Simulation summary

## amorphous InGaZnO4 of low density (4.75 g/cm³), O atom (neighbours Zn at 1.98 Å (which has 4 O), Zn at 1.99 Å (4 O), Zn at 2.02 Å (4 O), In at 2.07 Å (5 O)), defect-free, quenched sample 5
r²SCAN results
remark: not checked against measurements; a learned potential made the glass
initial-state contribution to the O 1s binding energy shift from the average over O atoms in the defect-free film: 0.40 eV

## amorphous In-Ga-Zn oxide (In:Ga:Zn = 1:3:6), O atom (bonded to 1 In, 1 Ga and 1 Zn; 3.34 Å from the defect) at an O vacancy holding one H (charge -1; as H on metal; the missing O was bonded to 2 Ga and 2 Zn; nearest metals Ga at 1.3 Å, Zn at 1.8 Å, Zn at 2.0 Å, Zn at 3.1 Å and Ga at 3.6 Å)
r²SCAN results
remark: not checked against measurements; a learned potential made the glass; metals trap two of the electrons, and in HSE06 such forms are almost never as stable as charge +1; includes a lasting rearrangement of the glass; without the cell's charged background, about 0.2 eV higher per unit of positive charge; with the core hole its sign may differ
initial-state contribution to the O 1s binding energy shift from the average over O atoms in the defect-free film: -0.23 eV
O 1s BE shift (initial state only, same atom, defective minus pristine): -0.04 eV

## a-In-Ga-O (cation ratio In:Ga = 3:1), O atom (bonded to 1 In and 2 Ga; 3.84 Å from the defect) at interstitial H (charge -1; as a hydroxyl; nearest metals Ga at 2.4 Å, Ga at 2.5 Å, In at 2.7 Å, Ga at 2.8 Å and In at 3.0 Å)
r²SCAN results
remark: not checked against measurements; a learned potential made the glass; it may ionize in a larger cell; metals trap two of the electrons, and in HSE06 such forms are almost never as stable as charge +1; includes a lasting rearrangement of the glass; without the cell's charged background, about 0.2 eV higher per unit of positive charge; with the core hole its sign may differ
initial-state contribution to the O 1s binding energy shift from the average over O atoms in the defect-free film: -0.15 eV
O 1s BE shift (initial state only, same atom, defective minus pristine): 0.01 eV

## amorphous In-Ga-Zn-O (In:Ga:Zn = 5:1:3), O atom (bonded to 2 In and 2 Zn; 2.82 Å from the defect) at interstitial H (charge -1; as H on metal; nearest metals Zn at 1.6 Å, Zn at 1.7 Å, Zn at 2.9 Å, In at 2.9 Å and Ga at 3.0 Å)
r²SCAN results
remark: not checked against measurements; a learned potential made the glass; usually not the lowest form at this charge; without the cell's charged background, about 0.2 eV higher per unit of positive charge; with the core hole its sign may differ
initial-state contribution to the O 1s binding energy shift from the average over O atoms in the defect-free film: -0.04 eV
O 1s BE shift (initial state only, same atom, defective minus pristine): -0.11 eV

## amorphous In-Ga-Zn oxide (In:Ga:Zn = 10:1:1), O atom (bonded to 3 In and 1 Ga; to 2 In, 1 Ga and 1 Zn without the defect; 3.64 Å from the defect) at an O vacancy (charge 0; the missing O was bonded to 2 In and 1 Ga; nearest metals In at 1.7 Å, In at 1.8 Å, Ga at 2.2 Å, In at 3.6 Å and Zn at 3.8 Å)
r²SCAN results
remark: not checked against measurements; a learned potential made the glass; it may ionize in a larger cell; with the core hole its sign may differ
initial-state contribution to the O 1s binding energy shift from the average over O atoms in the defect-free film: -0.13 eV
O 1s BE shift (initial state only, same atom, defective minus pristine): -0.07 eV

## amorphous In-Ga-Zn-O (In:Ga:Zn = 2:1:2), O atom (bonded to 1 In, 1 Ga and 2 Zn; 3.55 Å from the defect) at interstitial H (charge -1; as a hydroxyl; nearest metals Ga at 2.5 Å, Ga at 2.6 Å, Zn at 2.7 Å, Zn at 2.7 Å and Zn at 3.0 Å)
r²SCAN results
remark: not checked against measurements; a learned potential made the glass; it may ionize in a larger cell; metals trap two of the electrons, and in HSE06 such forms are almost never as stable as charge +1; includes a lasting rearrangement of the glass; without the cell's charged background, about 0.2 eV higher per unit of positive charge; with the core hole its sign may differ
initial-state contribution to the O 1s binding energy shift from the average over O atoms in the defect-free film: 0.75 eV
O 1s BE shift (initial state only, same atom, defective minus pristine): -0.09 eV

## amorphous In-Ga-Zn-O (In:Ga:Zn = 1:2:1), O atom (bonded to 2 Ga and 1 Zn; 2.82 Å from the defect) at interstitial H (charge -1; as H on metal; nearest metals Ga at 1.6 Å, Zn at 2.1 Å, Ga at 2.7 Å, Ga at 3.1 Å and Ga at 3.2 Å)
r²SCAN results
remark: not checked against measurements; a learned potential made the glass; usually not the lowest form at this charge; includes a lasting rearrangement of the glass; without the cell's charged background, about 0.2 eV higher per unit of positive charge; with the core hole its sign may differ
initial-state contribution to the O 1s binding energy shift from the average over O atoms in the defect-free film: -1.00 eV
O 1s BE shift (initial state only, same atom, defective minus pristine): -0.06 eV

## amorphous In2O3, O atom (bonded to 3 In; 3.41 Å from the defect) at an O vacancy holding one H (charge +1; as H on metal; the missing O was bonded to 3 In; nearest metals In at 1.9 Å, In at 2.3 Å, In at 2.4 Å, In at 3.4 Å and In at 4.0 Å)
r²SCAN results
remark: not checked against measurements; a learned potential made the glass; without the cell's charged background, about 0.2 eV higher per unit of positive charge; with the core hole its sign may differ
initial-state contribution to the O 1s binding energy shift from the average over O atoms in the defect-free film: 0.05 eV
O 1s BE shift (initial state only, same atom, defective minus pristine): 0.15 eV

## amorphous In-Zn oxide (In:Zn = 1:5), O atom (neighbours Zn at 2.03 Å (which has 3 O), Zn at 2.03 Å (5 O), Zn at 2.05 Å (4 O), Zn at 2.10 Å (4 O), Zn at 2.23 Å (5 O); 2.54 Å from the defect) at interstitial H (charge -1; as H on metal; nearest metals Zn at 1.6 Å, Zn at 1.7 Å, Zn at 2.4 Å, Zn at 2.6 Å and Zn at 3.1 Å)
r²SCAN results
remark: not checked against measurements; a learned potential made the glass; usually not the lowest form at this charge; without the cell's charged background, about 0.2 eV higher per unit of positive charge; with the core hole its sign may differ
initial-state contribution to the O 1s binding energy shift from the average over O atoms in the defect-free film: -0.34 eV
O 1s BE shift (initial state only, same atom, defective minus pristine): -0.39 eV

## a-In-Ga-O (cation ratio In:Ga = 1:1), O atom (bonded to 3 In and 1 Ga; 3.62 Å from the defect) at an O vacancy holding two H (charge +2; as one H on metal and a hydroxyl; the missing O was bonded to 2 In and 1 Ga; nearest metals Ga at 1.9 Å, In at 2.3 Å, In at 2.3 Å, Ga at 3.6 Å and In at 3.7 Å)
r²SCAN results
remark: not checked against measurements; a learned potential made the glass; without the cell's charged background, about 0.2 eV higher per unit of positive charge; with the core hole its sign may differ
initial-state contribution to the O 1s binding energy shift from the average over O atoms in the defect-free film: 0.63 eV
O 1s BE shift (initial state only, same atom, defective minus pristine): 0.52 eV

## amorphous In-Ga-Zn-O (In:Ga:Zn = 3:1:2), O atom (bonded to 2 In and 1 Ga; 2.89 Å from the defect) at interstitial H (charge +1; as a hydroxyl; nearest metals Zn at 2.4 Å, In at 2.5 Å, In at 2.7 Å, Ga at 3.0 Å and In at 3.0 Å)
r²SCAN results
remark: not checked against measurements; a learned potential made the glass; without the cell's charged background, about 0.2 eV higher per unit of positive charge; with the core hole its sign may differ
initial-state contribution to the O 1s binding energy shift from the average over O atoms in the defect-free film: -0.05 eV
O 1s BE shift (initial state only, same atom, defective minus pristine): 0.06 eV

## a-Ga-Zn-O (cation ratio Ga:Zn = 1:2), O atom (bonded to 1 Ga and 2 Zn; 3.10 Å from the defect) at an O vacancy holding one H (charge +1; as H on metal; the missing O was bonded to 2 Ga and 1 Zn; nearest metals Ga at 1.8 Å, Zn at 1.9 Å, Zn at 2.5 Å, Ga at 3.2 Å and Zn at 3.6 Å)
r²SCAN results
remark: not checked against measurements; a learned potential made the glass; includes a lasting rearrangement of the glass; without the cell's charged background, about 0.2 eV higher per unit of positive charge; with the core hole its sign may differ
initial-state contribution to the O 1s binding energy shift from the average over O atoms in the defect-free film: 0.25 eV
O 1s BE shift (initial state only, same atom, defective minus pristine): 0.36 eV

## amorphous In-Ga-Zn-O (In:Ga:Zn = 2:1:1), O atom (bonded to 3 In and 1 Ga; 2.81 Å from the defect) at an O vacancy holding one H (charge -1; as H on metal; the missing O was bonded to 2 In and 2 Zn; nearest metals Zn at 1.5 Å, In at 2.1 Å, In at 2.2 Å, Zn at 2.4 Å and In at 3.4 Å)
r²SCAN results
remark: not checked against measurements; a learned potential made the glass; it may ionize in a larger cell; metals trap two of the electrons, and in HSE06 such forms are almost never as stable as charge +1; without the cell's charged background, about 0.2 eV higher per unit of positive charge; with the core hole its sign may differ
initial-state contribution to the O 1s binding energy shift from the average over O atoms in the defect-free film: 0.44 eV
O 1s BE shift (initial state only, same atom, defective minus pristine): 0.01 eV

## a-Ga-Zn-O (cation ratio Ga:Zn = 1:5), O atom (bonded to 1 Ga and 2 Zn; 2.70 Å from the defect) at interstitial H (charge +1; as a hydroxyl; nearest metals Ga at 2.3 Å, Zn at 2.6 Å, Ga at 2.7 Å, Zn at 2.9 Å and Zn at 3.1 Å)
r²SCAN results
remark: not checked against measurements; a learned potential made the glass; without the cell's charged background, about 0.2 eV higher per unit of positive charge; with the core hole its sign may differ
initial-state contribution to the O 1s binding energy shift from the average over O atoms in the defect-free film: -0.55 eV
O 1s BE shift (initial state only, same atom, defective minus pristine): -0.03 eV

## a-Ga-Zn-O (cation ratio Ga:Zn = 5:1), O atom (bonded to 2 Ga and 2 Zn; 3.20 Å from the defect) at an O vacancy holding two H (charge +2; as one H on metal and a hydroxyl; the missing O was bonded to 2 Ga and 2 Zn; nearest metals Ga at 1.8 Å, Zn at 2.2 Å, Ga at 2.3 Å, Zn at 2.5 Å and Ga at 3.2 Å)
r²SCAN results
remark: not checked against measurements; a learned potential made the glass; without the cell's charged background, about 0.2 eV higher per unit of positive charge; with the core hole its sign may differ
initial-state contribution to the O 1s binding energy shift from the average over O atoms in the defect-free film: 0.81 eV
O 1s BE shift (initial state only, same atom, defective minus pristine): 0.36 eV

## amorphous In-Ga-Zn-O (In:Ga:Zn = 4:2:3), O atom (bonded to 3 In and 1 Zn; 3.33 Å from the defect) at interstitial H (charge -1; as a hydroxyl; nearest metals Ga at 2.4 Å, Zn at 2.6 Å, Zn at 2.8 Å, In at 2.9 Å and Ga at 3.0 Å)
r²SCAN results
remark: not checked against measurements; a learned potential made the glass; metals trap two of the electrons, and in HSE06 such forms are almost never as stable as charge +1; without the cell's charged background, about 0.2 eV higher per unit of positive charge; with the core hole its sign may differ
initial-state contribution to the O 1s binding energy shift from the average over O atoms in the defect-free film: -0.49 eV
O 1s BE shift (initial state only, same atom, defective minus pristine): 0.00 eV

## amorphous Ga2O3, O atom (neighbours Ga at 1.84 Å (which has 4 O), Ga at 1.84 Å (4 O), Ga at 2.00 Å (5 O)), pristine, quenched model 4
r²SCAN results
remark: not checked against measurements; a learned potential made the glass
initial-state contribution to the O 1s binding energy shift from the average over O atoms in the defect-free film: 0.03 eV

## amorphous In-Ga-Zn-O (In:Ga:Zn = 1:1:2), O atom (bonded to 3 In and 1 Zn; 1.96 Å from the defect) at an O vacancy (charge +2; the missing O was bonded to 3 In and 1 Zn; nearest metals In at 2.1 Å, In at 2.2 Å, Zn at 2.4 Å, In at 2.8 Å and Zn at 3.5 Å)
r²SCAN results
remark: not checked against measurements; a learned potential made the glass; includes a lasting rearrangement of the glass; without the cell's charged background, about 0.2 eV higher per unit of positive charge; with the core hole its sign may differ
initial-state contribution to the O 1s binding energy shift from the average over O atoms in the defect-free film: 0.23 eV
O 1s BE shift (initial state only, same atom, defective minus pristine): 0.43 eV

## amorphous In-Ga-Zn oxide (In:Ga:Zn = 3:1:1), O atom (bonded to 2 In and 1 Zn; 3.92 Å from the defect) at an O vacancy holding one H (charge -1; as H on metal; the missing O was bonded to 2 In and 1 Zn; nearest metals Ga at 1.1 Å, Zn at 1.8 Å, Zn at 2.0 Å, In at 3.3 Å and Zn at 3.4 Å)
r²SCAN results
remark: not checked against measurements; a learned potential made the glass; it may ionize in a larger cell; metals trap two of the electrons, and in HSE06 such forms are almost never as stable as charge +1; without the cell's charged background, about 0.2 eV higher per unit of positive charge; with the core hole its sign may differ
initial-state contribution to the O 1s binding energy shift from the average over O atoms in the defect-free film: -0.30 eV
O 1s BE shift (initial state only, same atom, defective minus pristine): 0.08 eV

## amorphous In-Ga-Zn-O (In:Ga:Zn = 1:1:4), O atom (of a hydroxyl; neighbours Ga at 1.99 Å (which has 5 O), Zn at 2.01 Å (4 O), Zn at 2.18 Å (5 O); H at 0.979 Å; 0.98 Å from the defect) at interstitial H (charge +1; as a hydroxyl; nearest metals Zn at 2.4 Å, Ga at 2.5 Å, Zn at 2.7 Å, Zn at 2.7 Å and Zn at 2.7 Å)
r²SCAN results
remark: not checked against measurements; a learned potential made the glass; includes a lasting rearrangement of the glass; without the cell's charged background, about 0.2 eV higher per unit of positive charge; with the core hole its sign may differ
initial-state contribution to the O 1s binding energy shift from the average over O atoms in the defect-free film: 0.74 eV
O 1s BE shift (initial state only, same atom, defective minus pristine): 0.70 eV

## amorphous In-Ga-Zn-O (In:Ga:Zn = 1:3:2), O atom (bonded to 2 Ga and 1 Zn; 3.37 Å from the defect) at an O vacancy holding one H (charge -1; as H on metal; the missing O was bonded to 1 In, 1 Ga and 2 Zn; nearest metals Ga at 1.5 Å, Zn at 1.9 Å, Zn at 2.6 Å, In at 2.7 Å and Ga at 3.6 Å)
r²SCAN results
remark: not checked against measurements; a learned potential made the glass; it may ionize in a larger cell; metals trap two of the electrons, and in HSE06 such forms are almost never as stable as charge +1; without the cell's charged background, about 0.2 eV higher per unit of positive charge; with the core hole its sign may differ
initial-state contribution to the O 1s binding energy shift from the average over O atoms in the defect-free film: 0.20 eV
O 1s BE shift (initial state only, same atom, defective minus pristine): -0.15 eV